{"formula": "monoclinic Al2TaNbO8", "sg": "Cm, no. 8", "case": "(100) in-plane biaxial strain of -3%", "xc": "SevenNet-0+D3(BJ) (machine-learned potential)", "energy relative to the unstrained cell [meV/atom]": 21.36, "mean in-plane stress, positive in tension [GPa]": -9.612}